Within r2SCAN with half a core hole, an O atom (neighbours In at 2.08 Å (which has 5 O), In at 2.08 Å (5 O), In at 2.30 Å (6 O)) in amorphous form of In2O3 (defect-free quenched configuration #3, spectral broadening 1 eV, measured ZnO peak used as the energy calibration standard) (remark: such values missed their lab check; a learned potential made the glass) is found to have a photon energy at which the O K-edge absorption cross section first reaches 0.25 Mb of 530.36 eV, an absorption-weighted mean photon energy ⟨E⟩ at the O K edge from 528 to 548 eV of 538.20 eV, a X-ray absorption peak energy Ep (O K edge, 1st of 4 peaks) of 532.7 eV, a position of the 2nd of 4 oxygen K-edge absorption peaks of 537.1 eV, an energy of the 3rd of 4 peaks in the O K-edge XAS spectrum of 539.5 eV and an energy position of peak 4 of 4 in the O K-edge X-ray absorption near-edge structure of 541.3 eV. Within r2SCAN with a full core hole, an O atom (of a hydroxyl; neighbours Ga at 1.89 Å (which has 4 O), Zn at 2.03 Å (4 O); H at 0.984 Å; 0.98 Å from the defect) at interstitial H (charge +1; as a hydroxyl; nearest metals Ga at 2.3 Å, Ga at 2.4 Å, Zn at 2.6 Å, Zn at 2.6 Å and Ga at 2.9 Å) in amorphous form of InGaZnO4 (convolved with a 1 eV broadening function, energies calibrated on the observed peak of ZnO) (remark: such values missed their lab check; a learned potential made the glass) is found to have a photon energy at which the O K-edge absorption cross section first reaches 0.25 Mb of 533.76 eV, an absorption-weighted mean photon energy ⟨E⟩ at the O K edge from 528 to 548 eV of 539.48 eV, a X-ray absorption peak energy Ep (O K edge, 1st of 2 peaks) of 536.8 eV and a position of the 2nd of 2 oxygen K-edge absorption peaks of 538.5 eV. An O atom (neighbours Ga at 1.83 Å (which has 4 O), Zn at 1.91 Å (4 O), Zn at 1.94 Å (4 O), Zn at 2.50 Å (5 O)) in amorphous mixed oxide of indium, gallium and zinc in the atomic proportions 1:1:2 (defect-free cell from quench 1, reconstructed into a lower-energy geometry, 1 eV spectral smearing, energy scale anchored to the experimental peak of ZnO) was studied in LAK with a full core hole on r2SCAN geometries (remark: such values missed their lab check; a learned potential made the glass), where its photon energy at which the O K-edge absorption cross section first reaches 0.25 Mb equals 532.44 eV, its absorption-weighted mean photon energy ⟨E⟩ at the O K edge from 528 to 548 eV equals 538.53 eV, its X-ray absorption peak energy Ep (O K edge, 1st of 3 peaks) equals 534.5 eV, its position of the 2nd of 3 oxygen K-edge absorption peaks equals 536.7 eV and its energy of the 3rd of 3 peaks in the O K-edge XAS spectrum equals 544.1 eV. Within LAK with a full core hole on r2SCAN geometries, an O atom (neighbours Ga at 1.84 Å (which has 4 O), Zn at 1.95 Å (4 O), Ga at 1.98 Å (5 O)) in amorphous In-Ga-Zn oxide (In:Ga:Zn = 1:2:1) (defect-free, quenched sample 4, 1 eV broadening, energy scale calibrated to ZnO's measured peak) (remark: such values missed their lab check; a learned potential made the glass) is found to have a photon energy at which the O K-edge absorption cross section first reaches 0.25 Mb of 532.36 eV, an absorption-weighted mean photon energy ⟨E⟩ at the O K edge from 528 to 548 eV of 538.66 eV, a X-ray absorption peak energy Ep (O K edge, 1st of 4 peaks) of 534.1 eV, a position of the 2nd of 4 oxygen K-edge absorption peaks of 539.8 eV, an energy of the 3rd of 4 peaks in the O K-edge XAS spectrum of 542.6 eV and an energy position of peak 4 of 4 in the O K-edge X-ray absorption near-edge structure of 546.4 eV. Within LAK with a full core hole on r2SCAN geometries, an O atom (neighbours Zn at 2.06 Å (which has 4 O), In at 2.14 Å (6 O), In at 2.15 Å (6 O), In at 2.20 Å (5 O)) in amorphous mixed oxide of indium, gallium and zinc in the atomic proportions 4:2:3 (defect-free quenched configuration #1, spectral broadening 1 eV, measured ZnO peak used as the energy calibration standard) (remark: such values missed their lab check; a learned potential made the glass) is found to have a photon energy at which the O K-edge absorption cross section first reaches 0.25 Mb of 531.63 eV, an absorption-weighted mean photon energy ⟨E⟩ at the O K edge from 528 to 548 eV of 538.47 eV, a X-ray absorption peak energy Ep (O K edge, 1st of 5 peaks) of 533.3 eV, a position of the 2nd of 5 oxygen K-edge absorption peaks of 536.0 eV, an energy of the 3rd of 5 peaks in the O K-edge XAS spectrum of 538.3 eV and an energy position of peak 4 of 5 in the O K-edge X-ray absorption near-edge structure of 541.3 eV. Within LAK with a full core hole on r2SCAN geometries, the mean spectrum of 8 random O atoms in amorphous In-Zn oxide (In:Zn = 1:3) (defect-free, quenched sample 2, 1 eV broadening, energy scale calibrated to ZnO's measured peak) (remark: such values missed their lab check; a learned potential made the glass) is found to have a photon energy at which the O K-edge absorption cross section first reaches 0.25 Mb of 531.67 eV, an absorption-weighted mean photon energy ⟨E⟩ at the O K edge from 528 to 548 eV of 538.48 eV, a X-ray absorption peak energy Ep (O K edge, 1st of 2 peaks) of 534.3 eV and a position of the 2nd of 2 oxygen K-edge absorption peaks of 537.6 eV. An O atom (neighbours Ga at 1.89 Å (which has 4 O), In at 2.05 Å (4 O), In at 2.10 Å (5 O); 2.53 Å from the defect) at an O vacancy (charge +2; the missing O was bonded to 3 In and 1 Ga; nearest metals In at 2.2 Å, Ga at 2.3 Å, In at 2.5 Å, In at 2.6 Å and Ga at 3.8 Å) in amorphous In-Ga oxide (In:Ga = 1:1) (1 eV broadening, energy scale calibrated to ZnO's measured peak) was studied in r2SCAN with a full core hole (remark: such values missed their lab check; a learned potential made the glass), where its photon energy at which the O K-edge absorption cross section first reaches 0.25 Mb equals 531.82 eV, its absorption-weighted mean photon energy ⟨E⟩ at the O K edge from 528 to 548 eV equals 538.45 eV, its X-ray absorption peak energy Ep (O K edge, 1st of 4 peaks) equals 533.2 eV, its position of the 2nd of 4 oxygen K-edge absorption peaks equals 535.4 eV, its energy of the 3rd of 4 peaks in the O K-edge XAS spectrum equals 537.7 eV and its energy position of peak 4 of 4 in the O K-edge X-ray absorption near-edge structure equals 543.9 eV. Within r2SCAN with a full core hole, an O atom (neighbours Zn at 1.87 Å (which has 4 O), Zn at 1.89 Å (4 O), Zn at 1.89 Å (5 O); 1.98 Å from the defect) at an O vacancy (charge +2; the missing O was bonded to 1 Ga and 3 Zn; nearest metals Zn at 1.8 Å, Zn at 2.3 Å, Zn at 2.3 Å, Ga at 2.3 Å and Ga at 3.2 Å) in amorphous mixed oxide of indium, gallium and zinc in the atomic proportions 1:1:4 (convolved with a 1 eV broadening function, energies calibrated on the observed peak of ZnO) (remark: such values missed their lab check; a learned potential made the glass; includes a lasting rearrangement of the glass) is found to have a photon energy at which the O K-edge absorption cross section first reaches 0.25 Mb of 531.48 eV, an absorption-weighted mean photon energy ⟨E⟩ at the O K edge from 528 to 548 eV of 538.43 eV, a X-ray absorption peak energy Ep (O K edge, 1st of 3 peaks) of 535.4 eV, a position of the 2nd of 3 oxygen K-edge absorption peaks of 542.8 eV and an energy of the 3rd of 3 peaks in the O K-edge XAS spectrum of 546.4 eV. An O atom (neighbours Ga at 2.01 Å (which has 5 O), In at 2.07 Å (5 O), In at 2.08 Å (6 O), Zn at 2.18 Å (5 O)) in amorphous mixed oxide of indium, gallium and zinc in the atomic proportions 2:1:1 (defect-free cell from quench 2, reconstructed into a lower-energy geometry, 1 eV spectral smearing, energy scale anchored to the experimental peak of ZnO) was studied in r2SCAN with half a core hole (remark: such values missed their lab check; a learned potential made the glass), where its photon energy at which the O K-edge absorption cross section first reaches 0.25 Mb equals 532.13 eV, its absorption-weighted mean photon energy ⟨E⟩ at the O K edge from 528 to 548 eV equals 538.87 eV, its X-ray absorption peak energy Ep (O K edge, 1st of 3 peaks) equals 535.1 eV, its position of the 2nd of 3 oxygen K-edge absorption peaks equals 539.5 eV and its energy of the 3rd of 3 peaks in the O K-edge XAS spectrum equals 541.4 eV. Within r2SCAN with half a core hole, an O atom (of a hydroxyl; neighbours Ga at 1.91 Å (which has 5 O), In at 2.23 Å (6 O), Zn at 2.24 Å (6 O); H at 0.994 Å; 0.99 Å from the defect) at interstitial H (charge +1; as a hydroxyl; nearest metals Ga at 2.3 Å, Zn at 2.5 Å, In at 2.6 Å, In at 2.9 Å and Ga at 2.9 Å) in amorphous In-Ga-Zn oxide (In:Ga:Zn = 1:3:6) (1 eV broadening, energy scale calibrated to ZnO's measured peak) (remark: such values missed their lab check; a learned potential made the glass) is found to have a photon energy at which the O K-edge absorption cross section first reaches 0.25 Mb of 533.82 eV, an absorption-weighted mean photon energy ⟨E⟩ at the O K edge from 528 to 548 eV of 540.53 eV, a X-ray absorption peak energy Ep (O K edge, 1st of 3 peaks) of 535.7 eV, a position of the 2nd of 3 oxygen K-edge absorption peaks of 540.4 eV and an energy of the 3rd of 3 peaks in the O K-edge XAS spectrum of 546.5 eV. Within r2SCAN with half a core hole, an O atom (neighbours Zn at 1.97 Å (which has 4 O), In at 2.10 Å (6 O), In at 2.25 Å (6 O), In at 2.60 Å (6 O)) in amorphous mixed oxide of indium, gallium and zinc in the atomic proportions 3:1:2 (defect-free quenched configuration #3, spectral broadening 1 eV, measured ZnO peak used as the energy calibration standard) (remark: such values missed their lab check; a learned potential made the glass) is found to have a photon energy at which the O K-edge absorption cross section first reaches 0.25 Mb of 530.96 eV, an absorption-weighted mean photon energy ⟨E⟩ at the O K edge from 528 to 548 eV of 538.28 eV, a X-ray absorption peak energy Ep (O K edge, 1st of 3 peaks) of 533.0 eV, a position of the 2nd of 3 oxygen K-edge absorption peaks of 537.7 eV and an energy of the 3rd of 3 peaks in the O K-edge XAS spectrum of 545.3 eV. Within r2SCAN with half a core hole, an O atom (neighbours Zn at 1.91 Å (which has 4 O), Zn at 1.93 Å (3 O), In at 2.19 Å (5 O), In at 2.41 Å (6 O); 3.43 Å from the defect) at an O vacancy (charge +2; the missing O was bonded to 2 In and 1 Zn; nearest metals In at 2.0 Å, In at 2.1 Å, Zn at 2.8 Å, Zn at 3.3 Å and Zn at 3.5 Å) in amorphous In-Zn oxide (In:Zn = 1:1) (1 eV broadening, energy scale calibrated to ZnO's measured peak) (remark: such values missed their lab check; a learned potential made the glass) is found to have a photon energy at which the O K-edge absorption cross section first reaches 0.25 Mb of 531.36 eV, an absorption-weighted mean photon energy ⟨E⟩ at the O K edge from 528 to 548 eV of 538.41 eV, a X-ray absorption peak energy Ep (O K edge, 1st of 3 peaks) of 533.9 eV, a position of the 2nd of 3 oxygen K-edge absorption peaks of 536.9 eV and an energy of the 3rd of 3 peaks in the O K-edge XAS spectrum of 539.4 eV.